First-principles data

- trigonal TiCrSiC3 in P3m1: PBEsol mean atomic volume 11 Å3/atom
- orthorhombic SnGa2ZnSr in Imm2: PBEsol mean atomic volume 22 Å3/atom
- rhombohedral Nb2HfSi2C5 in R3m: PET-OMat-S (machine-learned potential) mean atomic volume 13 Å3/atom
- orthorhombic Ga2In3AsSb4 in Imm2: PET-MAD-S 1.6 (machine-learned potential) mean atomic volume 31 Å3/atom
- AgCu2PS4 in Pmn21, +2.4% uniaxial strain along [010]: r2SCAN mean atomic volume 19 Å3/atom
- trigonal Mg2SrH6 in P-31m, (11-20) biaxial strain, ε = -0.75%: r2SCAN mean atomic volume 13 Å3/atom
- hexagonal La2Cu2GeAl in P-6m2: r2SCAN mean atomic volume 23 Å3/atom
- BeAg2GeTe3Se in P1: HSE06 mean atomic volume 27 Å3/atom
- orthorhombic PtIrSr2C2 in Pmmm: r2SCAN+SOC mean atomic volume 20 Å3/atom
- Ca2MgO3 in Immm, at 3 GPa: r2SCAN+D4 mean atomic volume 12 Å3/atom
- trigonal Ta2BaSe6 in P-31m: r2SCAN mean atomic volume 30 Å3/atom
- orthorhombic Au2ZnMgK2Se4 in C222: r2SCAN mean atomic volume 27 Å3/atom
- orthorhombic Sn2ZnMgO6 in Imm2: r2SCAN mean atomic volume 17 Å3/atom
- Ir3Ru in Imm2: r2SCAN mean atomic volume 14 Å3/atom
- HfCuIn in P63mc: HSE06 mean atomic volume 19 Å3/atom
- orthorhombic Li3NaK4S2Se2 in Fmm2: PET-OMAD-S (machine-learned potential) mean atomic volume 24 Å3/atom